Calculated properties

Q: What does DFT (r2SCAN) give for magnesium beryllium nickel oxide (Mg₅BeNiO₈) [Immm]?
A: The ΔH_f is -2.48 eV atom⁻¹.

Q: What does hybrid DFT (HSE06) give for SnSi₂C₂ [R3m] (remark: doubtful: it includes the strain energy of another functional's geometry)?
A: The ΔH_f is 0.33 eV atom⁻¹.

Task: estimate the DFT (r2SCAN) result for iron aluminum silicide (Fe₆AlSi) [P4/mmm].
Answer: ΔH_f -0.19 eV atom⁻¹

Q: What does hybrid DFT (HSE06) give for Pb₇S₅Se₂ [C2/m]?
A: The ΔH_f is -0.58 eV atom⁻¹.